When B2SbAs (P-4m2) is calculated with HSE (remark: doubtful: it includes the strain energy of another functional's geometry), the excess enthalpy over a mechanical mixture of F-43m BAs and F-43m BSb is 68.19 meV/atom.